aqueous-phase oxidation of SiH$_2$(GeH$_3$)-GeH$_3$ (a model cluster for SiGe) with Br$_2$ at the Si-Ge bond, +3 explicit H2O, 1 M etchant, 1-step oxidation by PBE0-D3(BJ)/SMD//B3LYP-D4 (remark: this method missed its lab check; the change with temperature is unreliable; ωB97M-V's barriers for Ge and SiGe are far above those from measured etch rates) => log₁₀(k$_{TST}$/s⁻¹) per bond (80 °C, [etchant] = 1 M) 0.7
splitting of the Si–Si bond of the SiGe model cluster SiH$_2$(OH)-Si(SiH$_3$)$_2$GeH$_3$ in water with HF$_2$⁻ as the etching species, 3 additional explicit H₂O, etchant at 1 mol L⁻¹, associative reaction path by PBE0-D3(BJ)/SMD//B3LYP-D4 (remark: this method missed its lab check; the change with temperature is unreliable; rough, as its top isn't a saddle) => log₁₀(k$_{TST}$/s⁻¹) per bond (80 °C, [etchant] = 1 M) 2.5
HCl-driven scission of the Ge–O bond of Ge(GeH$_3$)$_3$–OGeH$_3$, a cluster model of native germanium oxide, in aqueous solution, 3 additional explicit water molecules, 1 M preassociated etchant, associative pathway by LC-ωPBE-D3(BJ)/SMD//B3LYP-D4 (remark: this method missed its lab check; the change with temperature is unreliable; rough, as its top isn't a saddle) => common logarithm of the transition-state theory (TST) rate per bond per second with 1 molar pre-associated etchant at 80 °C 7.5
OH⁻-mediated aqueous cleavage, with N(CH$_3$)$_4$⁺, of the Si-Si bond of SiF$_2$-Si on a cage edge, in a ten-atom silicon cluster model capped with H mimicking a (100) face, 3 additional explicit water molecules, 1 M preassociated etchant, associative pathway by LC-ωPBE-D3(BJ)/SMD//B3LYP-D4 (remark: this method missed its lab check; the change with temperature is unreliable; rough, as its top isn't a saddle) => common logarithm of the transition-state theory (TST) rate per bond per second with 1 molar pre-associated etchant at 80 °C 5.7
breaking of the W-O bond in a cluster model of WO$_3$, WO$_2$(OH)-OWO$_2$OH, on reaction with OH⁻ in the aqueous phase, 3 additional explicit water molecules, 1 M etchant, hydrolysis by ωB97M-V/C-PCM//B3LYP-D4 (remark: this method missed its lab check; the change with temperature is unreliable; the vibrations don't confirm a saddle; the metal has fewer neighbors than in many solids, so may react far more easily than its film; the metal may hold too few waters; ωB97M-V's barriers on metals are below measured ones; forms with a further bridge, which can be much lower, were left out) => log₁₀(k$_{TST}$/s⁻¹) per bond (80 °C, [etchant] = 1 M) 8.2
the aqueous cleavage of the Si-H bond of SiH(SiH3)2-H (a cluster model of silicon) by HF2⁻, 1 further explicit water, etchant at 1 mol/L, associative path by ωB97M-V/SMD//B3LYP-D4 (remark: this method missed its lab check; the change with temperature is unreliable; rough, as its top isn't a saddle; with so few waters the barrier may be far off) => log₁₀(k$_{TST}$/s⁻¹) per bond (80 °C, [etchant] = 1 M) -0.1
hydrolytic cleavage of the indium–arsenic bond of the InAs model compound In(OH)$_2$(H$_2$O)-AsH$_2$ by H$_3$O⁺ in aqueous acid, 6 additional explicit water molecules, 1 M etchant, hydrolysis by PBE0-D3(BJ)/SMD//B3LYP-D4 (remark: this method missed its lab check; the change with temperature is unreliable; the metal has fewer neighbors than in many solids, so may react far more easily than its film; the metal may hold too few waters; ωB97M-V's barriers on metals are below measured ones) => log₁₀(k$_{TST}$/s⁻¹) per bond (80 °C, [etchant] = 1 M) 0.4, log₁₀(k$_{TST}$/s⁻¹) per bond (160 °C, [etchant] = 1 M) 2.6
acidic hydrolysis of the Si-Si bond of SiH$_2$(OH)-SiH$_3$ (Si cluster model) by H$_3$O⁺(aq), 3 extra explicit H2O, [etchant] = 1 M, direct route, no adduct by PBE0-D3(BJ)/SMD//B3LYP-D4 (remark: this method missed its lab check; the change with temperature is unreliable; probably too high, as the hydronium must stay beside the bond) => log₁₀(k$_{TST}$/s⁻¹) per bond (80 °C, [etchant] = 1 M) -11.0, log₁₀(k$_{TST}$/s⁻¹) per bond (160 °C, [etchant] = 1 M) -8.4
Ge–Si bond cleavage in GeH$_3$-SiH$_3$ (SiGe cluster model) by HF$_2$⁻ and NH$_4$⁺ in aqueous solution, 1 M pre-complexed etchant, +3 explicit H2O, direct reaction, no adduct formed by LC-ωPBE-D3(BJ)/SMD//B3LYP-D4 (remark: this method missed its lab check; the change with temperature is unreliable; ωB97M-V's barriers for Ge and SiGe are far above those from measured etch rates) => common logarithm of the transition-state theory (TST) rate per bond per second with 1 molar pre-associated etchant at 80 °C -13.8
the aqueous cleavage of the Ti-O bond of Ti(OH)2F-OTi(OH)3 (a cluster model of TiO2) by H3PO4, 3 further explicit waters, etchant at 1 mol/L, a path on which the metal first binds the new group by r2SCAN-D4/SMD//B3LYP-D4 (remark: this method missed its lab check; the change with temperature is unreliable; the vibrations don't confirm a saddle; the metal has fewer neighbors than in many solids, so may react far more easily than its film; the metal may hold too few waters; ωB97M-V's barriers on metals are below measured ones; forms with a further bridge, which can be much lower, were left out) => log₁₀(k$_{TST}$/s⁻¹) per bond (80 °C, [etchant] = 1 M) 5.8, log₁₀(k$_{TST}$/s⁻¹) per bond (160 °C, [etchant] = 1 M) 6.9
aqueous cleavage of the Si-O bond of Si(CH$_2$Cl)(CH$_3$)$_2$-OSiH$_3$ (a cluster model of a silylated oxide or low-k film) by F⁻, 3 additional explicit H₂O, etchant at 1 mol L⁻¹, associative reaction path by ωB97M-V/C-PCM//B3LYP-D4 (remark: this method missed its lab check; the change with temperature is unreliable) => log₁₀(k$_{TST}$/s⁻¹) per bond (80 °C, [etchant] = 1 M) -0.5
the aqueous cleavage of the Si-Si bond of SiF-Si at a corner of a ten-atom cage cut from silicon and capped with H, as on a (111) face (a cluster model of silicon) by OH⁻ with N(CH3)4⁺, 3 further explicit waters, etchant at 1 mol/L, its parts already together, associative path by PBE0-D3(BJ)/SMD//B3LYP-D4 (remark: this method missed its lab check; the change with temperature is unreliable) => common logarithm of the transition-state theory (TST) rate per bond per second with 1 molar pre-associated etchant at 80 °C 4.7
rupture of the silicon–oxygen bond of the low-k organosilicate model compound Si(OSiH$_3$)(CH$_3$)$_2$-OSiH$_3$ by the H$_2$PO$_4$⁻ anion in an aqueous medium, 3 additional explicit H₂O, etchant at 1 mol L⁻¹, associative reaction path by LC-ωPBE-D3(BJ)/SMD//B3LYP-D4 (remark: this method missed its lab check; the change with temperature is unreliable) => log₁₀(k$_{TST}$/s⁻¹) per bond (80 °C, [etchant] = 1 M) -1.4, log₁₀(k$_{TST}$/s⁻¹) per bond (160 °C, [etchant] = 1 M) -0.7
GeH$_3$–SiH$_3$ + H2O (aqueous Ge–Si cleavage assisted by H$_3$PO$_4$, SiGe cluster model), 3 extra explicit H2O, [etchant] = 1 M, direct route, no adduct by LC-ωPBE-D3(BJ)/SMD//B3LYP-D4 (remark: this method missed its lab check; the change with temperature is unreliable; ωB97M-V's barriers for Ge and SiGe are far above those from measured etch rates) => log₁₀(k$_{TST}$/s⁻¹) per bond (80 °C, [etchant] = 1 M) -17.8, log₁₀(k$_{TST}$/s⁻¹) per bond (160 °C, [etchant] = 1 M) -13.7
aqueous oxidation of the Si-Si bond of SiH-Si under the dimer of a nine-atom cage cut from Si(100) and capped with H (a cluster model of silicon) by peracetic acid, multistep oxidation in 1 M etchant with 3 extra explicit solvent waters by r2SCAN-D4/SMD//B3LYP-D4 (remark: this method missed its lab check; the change with temperature is unreliable) => log₁₀(k$_{TST}$/s⁻¹) per bond (80 °C, [etchant] = 1 M) 0.0
aqueous cleavage of the Si-O bond of Si-OH at a corner of the cage Si4O6, whose other corners bear H (a cluster model of SiO2) by HF2⁻, 3 additional explicit H₂O, etchant at 1 mol L⁻¹, associative reaction path by ωB97M-V/C-PCM//B3LYP-D4 (remark: this method missed its lab check; the change with temperature is unreliable) => log₁₀(k$_{TST}$/s⁻¹) per bond (80 °C, [etchant] = 1 M) 5.7
Si–Ge bond cleavage in SiH(GeH$_3$)$_2$-GeH$_3$ (SiGe cluster model) by HF$_2$⁻ and NH$_4$⁺ in aqueous solution, 3 additional explicit water molecules, 1 M preassociated etchant, associative pathway by ωB97M-V/C-PCM//B3LYP-D4 (remark: this method missed its lab check; the change with temperature is unreliable; ωB97M-V's barriers for Ge and SiGe are far above those from measured etch rates) => common logarithm of the transition-state theory (TST) rate per bond per second with 1 molar pre-associated etchant at 80 °C -3.5
the aqueous cleavage of the W-O bond of WO2(OH)-OWO2OH (a cluster model of WO3) by HCl, 3 further explicit waters, etchant at 1 mol/L, its parts already together, a path on which the metal first binds the new group by LC-ωPBE-D3(BJ)/SMD//B3LYP-D4 (remark: this method missed its lab check; the change with temperature is unreliable; the metal has fewer neighbors than in many solids, so may react far more easily than its film; the metal may hold too few waters; ωB97M-V's barriers on metals are below measured ones; forms with a further bridge, which can be much lower, were left out) => common logarithm of the transition-state theory (TST) rate per bond per second with 1 molar pre-associated etchant at 80 °C 5.9
aqueous-phase reaction of HO$_2$⁻ with the silicon cluster model Si(SiH$_3$)F$_2$-SiH$_3$ that breaks the Si–Si bond but not the O–O bond, 3 additional explicit H₂O, etchant at 1 mol L⁻¹, associative reaction path by PBE0-D3(BJ)/SMD//B3LYP-D4 (remark: this method missed its lab check; the change with temperature is unreliable; another of the molecules may react from a side branch more easily) => log₁₀(k$_{TST}$/s⁻¹) per bond (80 °C, [etchant] = 1 M) 4.0
aqueous Ge-O scission with HF as the etching species (Ge(OH)$_3$-OSiH$_3$ cluster for SiGe oxide), no additional explicit waters, 1 M etchant, associative pathway by ωB97M-V/C-PCM//B3LYP-D4 (remark: this method missed its lab check; the change with temperature is unreliable) => log₁₀(k$_{TST}$/s⁻¹) per bond (80 °C, [etchant] = 1 M) 1.0
the aqueous cleavage of the Si-O bond of Si(C(CH3)3)(CH3)2-OSiH3 (a cluster model of a silylated oxide or low-k film) by OH⁻, 3 further explicit waters, etchant at 1 mol/L, associative path by r2SCAN-D4/SMD//B3LYP-D4 (remark: this method missed its lab check; the change with temperature is unreliable) => log₁₀(k$_{TST}$/s⁻¹) per bond (80 °C, [etchant] = 1 M) -2.2
the aqueous cleavage of the Si-O bond of Si(OSiH3)2F-OSiH3 (a cluster model of SiO2) by HO2⁻ (keeping its O-O bond), 3 further explicit waters, etchant at 1 mol/L, associative path by PBE0-D3(BJ)/SMD//B3LYP-D4 (remark: this method missed its lab check; the change with temperature is unreliable; another of the molecules may react from a side branch more easily) => log₁₀(k$_{TST}$/s⁻¹) per bond (80 °C, [etchant] = 1 M) 3.7
the aqueous cleavage of the Si-H bond of Si(SiH3)3-H (a cluster model of silicon) by OH⁻, 4 further explicit waters, etchant at 1 mol/L, associative path by LC-ωPBE-D3(BJ)/SMD//B3LYP-D4 (remark: this method missed its lab check; the change with temperature is unreliable) => log₁₀(k$_{TST}$/s⁻¹) per bond (80 °C, [etchant] = 1 M) -0.2
HF$_2$⁻ attack on Si(SiH$_3$)$_3$–Br (molecular model of silicon after a halogen etch) in water with rupture of the Si–Br bond, 3 additional explicit H₂O, etchant at 1 mol L⁻¹, associative reaction path by DLPNO-CCSD(T)/CBS//B3LYP-D4 plus ωB97M-V/SMD solvation (remark: this method missed its lab check; the change with temperature is unreliable; rough, as its top isn't a saddle) => log₁₀(k$_{TST}$/s⁻¹) per bond (80 °C, [etchant] = 1 M) 7.9
the aqueous cleavage of the Si-O bond of Si(OSiH3)F2-OSiH3 (a cluster model of SiO2) by H3PO4, 4 further explicit waters, etchant at 1 mol/L, associative path by PBE0-D3(BJ)/SMD//B3LYP-D4 (remark: this method missed its lab check; the change with temperature is unreliable) => log₁₀(k$_{TST}$/s⁻¹) per bond (80 °C, [etchant] = 1 M) 2.8, log₁₀(k$_{TST}$/s⁻¹) per bond (160 °C, [etchant] = 1 M) 2.7
aqueous cleavage of the Ge-O bond of Ge(GeH3)3-OGeH3 (a cluster model of germanium's native oxide) by HF with H3O⁺, 3 additional explicit water molecules, 1 M preassociated etchant, associative pathway by PBE0-D3(BJ)/SMD//B3LYP-D4 (remark: this method missed its lab check; the change with temperature is unreliable) => common logarithm of the transition-state theory (TST) rate per bond per second with 1 molar pre-associated etchant at 80 °C 8.3
aqueous cleavage of the Si-O bond of Si(OH)$_3$-OC$_2$H$_5$ (a cluster model of deposited SiO$_2$) by HF, 3 additional explicit H₂O, etchant at 1 mol L⁻¹, associative reaction path by ωB97M-V/C-PCM//B3LYP-D4 (remark: this method missed its lab check; the change with temperature is unreliable) => log₁₀(k$_{TST}$/s⁻¹) per bond (80 °C, [etchant] = 1 M) 0.6
reaction of H$_3$PO$_4$ with SiF$_3$–OSi(OH)$_3$ (model compound for SiO$_2$) that cleaves the Si–O linkage in aqueous solution, 1 additional explicit water molecule(s), etchant 1 mol/L, associative pathway by LC-ωPBE-D3(BJ)/SMD//B3LYP-D4 (remark: this method missed its lab check; the change with temperature is unreliable) => log₁₀(k$_{TST}$/s⁻¹) per bond (80 °C, [etchant] = 1 M) 4.6, log₁₀(k$_{TST}$/s⁻¹) per bond (160 °C, [etchant] = 1 M) 4.2
Ge–O bond cleavage in GeF$_3$-OGe(OH)$_3$ (a cluster model of GeO$_2$) by HF together with H$_3$O⁺ in aqueous solution, 3 additional explicit water molecules, 1 M preassociated etchant, associative pathway by ωB97M-V/C-PCM//B3LYP-D4 (remark: this method missed its lab check; the change with temperature is unreliable) => common logarithm of the transition-state theory (TST) rate per bond per second with 1 molar pre-associated etchant at 80 °C 4.0
Si–O bond cleavage in SiF$_3$-OTi(OH)$_3$ (titanium silicate cluster model) by HF$_2$⁻ in aqueous solution, 3 additional explicit H₂O, etchant at 1 mol L⁻¹, associative reaction path by LC-ωPBE-D3(BJ)/SMD//B3LYP-D4 (remark: this method missed its lab check; the change with temperature is unreliable; the metal has fewer neighbors than in many solids, so may react far more easily than its film; the metal may hold too few waters; forms with a further bridge, which can be much lower, were left out) => log₁₀(k$_{TST}$/s⁻¹) per bond (80 °C, [etchant] = 1 M) 4.2
H$_2$O$_2$/F⁻ oxidation of the Si-H bond in the SiGe cluster model Si(GeH$_3$)$_3$-H, in water, nonconcerted oxidation, 3 additional explicit H₂O, 1 M preformed etchant complex by LC-ωPBE-D3(BJ)/SMD//B3LYP-D4 (remark: this method missed its lab check; the change with temperature is unreliable) => common logarithm of the transition-state theory (TST) rate per bond per second with 1 molar pre-associated etchant at 80 °C -11.9
Si–Si bond cleavage in the silicon cluster model SiH$_3$-SiH$_3$ by NH$_2$O⁻ in aqueous solution, 3 additional explicit H₂O, etchant at 1 mol L⁻¹, associative reaction path by r2SCAN-D4/SMD//B3LYP-D4 (remark: this method missed its lab check; the change with temperature is unreliable) => log₁₀(k$_{TST}$/s⁻¹) per bond (80 °C, [etchant] = 1 M) 4.2